gas-phase dissociative electron attachment e⁻ + GaCl2(dmae) → GaCl(dmae)⁻ + Cl, dmae: 2-dimethylaminoethoxo / B2GP-PLYP-D3(BJ)//ωB97X-D3(BJ) (remark: not checked against measurements) / thermochemical threshold E$_{th}$(0 K): 2.67 eV